Simulation summary

Q: What does rev-vdW-DF2//r2SCAN+rVV10 give for the reaction O-H* + HfCl4 → O-HfCl3* + HCl at a full inhibitor layer of butanethiol (bound by BuSH + OH* → C4H9S* + H2O; 3.3 per nm²), less one molecule per cell, on a-HfO2 slab with 6.7 surface OH per nm² (1.19 nm² periodic slab model) (remark: not checked against measurements; one patch of a glass that a learned potential made)?
A: The energy change of reaction from isolated reactants to adsorbed products is -0.96 eV.